| crystal | symmetry | theory | remark | elastic stiffness C44 [GPa] | elastic stiffness C55 [GPa] | elastic stiffness C66 [GPa] |
|---|---|---|---|---|---|---|
| Pt2InGa | Pmmn | r²SCAN | elastically unstable | 64.6 | -16.0 | 71.2 |